Simulation summary

When LiMgRbTe2 [I-4m2, no. 119] is calculated with r2SCAN, the heat of formation is -1.25 eV per atom.

We ran WC on Ti2TaAl [P4/mmm] and found that its heat of formation is -0.22 eV per atom.

When AsRbS3 [Immm, no. 71] is calculated with PET-MAD-S 1.6 (machine-learned potential), the heat of formation is -0.62 eV per atom.

When BaBi2 [Fd-3m, no. 227] is calculated with PBEsol, the heat of formation is -0.62 eV per atom.

We ran PBEsol on BiHfO6Sr2 [P21/c, no. 14] and found that its heat of formation is -2.61 eV per atom.

When C14H12Ag2F6N4S4 [P-1, no. 2] is calculated with r2SCAN+rVV10, the heat of formation is -0.37 eV per atom.

We ran PBEsol on HgPbTe2 [P63mc, no. 186] and found that its heat of formation is -0.11 eV per atom.

When AgGeRhS4 [Imma, no. 74] is calculated with HSE06 (remark: doubtful: it includes the strain energy of another functional's geometry), the heat of formation is -0.49 eV per atom.